We ran r2SCAN+rVV10 with HSE06 band edges on a hexagonal TaB2(10-12)/tetragonal CdSnP2(101) Schottky contact (remark: this method failed a lab check: a barrier's change between two metals on one substrate) and found that its n-type Schottky barrier height is 0.52 eV and its p-type Schottky barrier height is 0.68 eV.

We ran r2SCAN+rVV10 with HSE06 band edges on a body-centered cubic Mo(110)/cubic Ba2MgWO6(110) Schottky contact (remark: this method failed a lab check: a barrier's change between two metals on one substrate) and found that its n-type Schottky barrier height is 0.26 eV and its p-type Schottky barrier height is 4.03 eV.

We ran r2SCAN with HSE06 band edges on Lu3Si5 on AlN(000-1) (remark: this method failed its lab check) and found that its n-type Schottky barrier height is 1.59 eV and its p-type Schottky barrier height is 4.02 eV.

We ran r2SCAN with HSE06 band edges on a MoSi2 contact on AlGaAs2(110) (remark: this method failed a lab check: a barrier's change between two contacts on one III–V crystal; this method failed a lab check: a barrier's change between two nitrides or other such compounds on Si or Ge) and found that its n-type Schottky barrier height is 0.93 eV and its p-type Schottky barrier height is 0.81 eV.

We ran r2SCAN with HSE06 band edges on SrGe on 6H-SiC(0001) (remark: this method failed its lab check) and found that its n-type Schottky barrier height is 0.37 eV and its p-type Schottky barrier height is 2.54 eV.

When a TaB2 contact on Ge(111) is calculated with r2SCAN with HSE06 band edges (remark: this method failed its lab check), the n-type Schottky barrier height is 0.64 eV and the p-type Schottky barrier height is 0.02 eV.

We ran r2SCAN meta-GGA on the HfN(111) ∥ GaN(0001) interface (remark: the cell has a built-in field; an idealized interface; this method failed its lab check on Si and Ge) and found that its n-type Schottky barrier height is 0.44 eV and its p-type Schottky barrier height is 1.91 eV.

When a trigonal Ti2O(10-10)/monoclinic AlGa3N4(010) [wurtzite (11-20)] Schottky contact is calculated with r2SCAN+rVV10 with HSE06 band edges (remark: this method failed a lab check: a barrier's change between two metals on one substrate), the n-type Schottky barrier height is 1.08 eV and the p-type Schottky barrier height is 2.65 eV.